Simulation summary

## C₁₂H₃₆Cl₂P₄W (space group I-42m)
r2SCAN+rVV10 results
calculated electronic band gap: 1.54 eV

## (H3O)Fe(AsF6)2F (space group Pnma)
r2SCAN+U+rVV10 results
calculated electronic band gap: 2.56 eV

## MgBeTe₂ (space group I-42d)
DFT-HSE06 results
calculated electronic band gap: 2.86 eV

## AuScOSe (space group P222₁)
DFT-r2SCAN results
calculated electronic band gap: 1.58 eV

## Li₇PaSe₆ (space group R3)
DFT-HSE06 results
calculated electronic band gap: 2.92 eV

## Ti₃Co₂In (space group P4/mmm)
DFT-r2SCAN results
calculated electronic band gap: 0.00 eV

## C₂H₉AsN₄O₄S (space group P-1)
DFT-HSE06 results
calculated electronic band gap: 4.53 eV

## aluminum orthoarsenate (space group Cmcm)
DFT-r2SCAN results
calculated electronic band gap: 3.85 eV

## KCaFeCl₅ (space group C2/c)
DFT-HSE06 results
calculated electronic band gap: 3.74 eV

## Ta₃MoS₈ (space group Cm)
DFT-HSE06 results
calculated electronic band gap: 0.00 eV

## CaCd₅Cl₁₂ (space group C2/m)
DFT-HSE06 results
calculated electronic band gap: 5.09 eV

## TbMoO₄Br (space group P-1)
DFT-r2SCAN results
remark: 4f levels left out
calculated electronic band gap: 2.10 eV

## TbY₄N₅ (space group I4/mmm)
DFT-HSE06 results
remark: 4f levels left out
calculated electronic band gap: 1.02 eV

## Y₂(CN₂)NCl (space group Cmmm)
DFT-HSE06 results
calculated electronic band gap: 2.99 eV

## K3YSb2Te6 (space group C2/m)
r2SCAN+rVV10 results
calculated electronic band gap: 1.65 eV

## Ba2HoPaO6 (space group Fm-3m)
DFT-HSE06 results
remark: 4f levels left out
calculated electronic band gap: 5.49 eV

## Zr3Ni2PdAl3 (space group P-62m)
DFT-r2SCAN results
calculated electronic band gap: 0.00 eV

## CaLa2MnO6 (space group R-3)
DFT-HSE06 results
calculated electronic band gap: 4.22 eV

## BaScIO₆ (space group P312)
DFT-HSE06 results
calculated electronic band gap: 4.37 eV

## CsBi₄F₁₃ (space group I-4)
DFT-HSE06 results
calculated electronic band gap: 6.47 eV

## LaCu₂Al₄Si (space group Pmm2)
DFT-r2SCAN results
calculated electronic band gap: 0.00 eV

## CsFeTiSe₃ (space group P2₁/m)
r2SCAN+rVV10 results
calculated electronic band gap: 0.00 eV

## HfTe₃O₈ (space group Ia-3)
DFT-HSE06 results
calculated electronic band gap: 5.23 eV

## americium(III) oxybromide (space group P4/nmm)
DFT-HSE06 results
calculated electronic band gap: 2.29 eV

## Ti₃Sn₅S₁₂ (space group Pm)
DFT-HSE06 results
calculated electronic band gap: 0.93 eV

## AmSn(PO4)2 (space group C2/m)
DFT-HSE06 results
calculated electronic band gap: 0.92 eV

## C₁₂H₂F₈N₂S₄ (space group P2₁/c)
DFT-HSE06 results
calculated electronic band gap: 3.68 eV

## RaNi₂S₄ (space group P2₁/m)
DFT-HSE06 results
calculated electronic band gap: 2.01 eV

## AlSiTe (space group R-3m)
DFT-HSE06 results
calculated electronic band gap: 1.49 eV

## La₂Ni₂Cu (space group P4/mbm)
DFT-r2SCAN results
calculated electronic band gap: 0.00 eV

## GeSbTe (space group Pnna)
DFT-HSE06 results
calculated electronic band gap: 1.14 eV

## U₂Re₃Si₅ (space group P4/mnc)
DFT-r2SCAN results
calculated electronic band gap: 0.00 eV